compound; space group; theory; result
MnSnI4; C2/m; r2SCAN+U; "density 4.71 g/cm³; energy above competing phases 14 meV/atom"
Bi3AuSe2; No. 65; r2SCAN+rVV10; formation energy -0.19 eV per atom